Si(110) surface with each topmost Si atom bonded to one H atom, etch step H2O2(g) → H2O (near the surface, with no covalent bond to it) + O (on the site's own Si and its neighbour Si), with the surface's Si-Si parted (the first reaction of H2O2 near the Si-Si back bond of (*Si)(*SiH)SiF2; once the site has reacted with 1 HF), 1.25 nm² surface cell by transition-state theory on HSE06-D3(BJ)//r²SCAN+rVV10 (remark: r2SCAN+rVV10 missed its lab check on barriers; another bond may react more easily) → decadic logarithm of the barrier-crossing frequency per vacant site in s⁻¹ from the gas at 1 Torr and 25 °C -4.8, decadic logarithm of the barrier-crossing frequency per vacant site in s⁻¹ from the gas at 1 Torr and 250 °C -2.0, decadic logarithm of the barrier-crossing frequency per vacant site in s⁻¹ from the gas at 1 Torr and 600 °C -0.3, log10 of the rate constant in s⁻¹ for reaction from the adsorbed state at 25 °C 1.4, log10 of the rate constant in s⁻¹ for reaction from the adsorbed state at 250 °C 5.7, log10 of the rate constant in s⁻¹ for reaction from the adsorbed state at 600 °C 8.0
SiH(NMe2)3 adsorbed on bare wurtzite ZnO(10-10), molecularly adsorbed at 0.75 per nm² by r²SCAN+rVV10 (remark: partly dissociated, with a bond stretched by over 18%; at best metastable, as a reacted form is lower in r2SCAN+rVV10) → substrate deformation energy E_def,sub 1.28 eV, adsorbate distortion energy 4.35 eV, interaction energy of the deformed adsorbate and surface -8.08 eV, Ec^nl contribution to E_ads -0.81 eV
the aqueous cleavage of the B-O bond of [BF3-OSiH3]⁻ (a cluster model of borosilicate glass) by OH⁻, 3 further explicit waters, etchant at 1 mol/L, direct path with no adduct by DLPNO-CCSD(T)/CBS//B3LYP-D4 plus ωB97M-V/SMD solvation (remark: this method missed its lab check; the change with temperature is unreliable; continuum solvation is poor at so high a charge) → common logarithm of the transition-state theory (TST) rate per bond per second in 1 molar etchant at 80 °C -17.3
interstitial P in amorphous Ru50Ta50, inserted into the largest voids, then relaxed, average over sites by r²SCAN (remark: a learned potential made the glass) → net Bader charge on P in the relaxed resting position -0.95 e, Bader atomic volume of P in the relaxed resting position 14.2 Å^3, atomic magnetic moment of P at a local energy minimum 0 μ_B, equilibrium distance between P and the closest atom 2.31 angstrom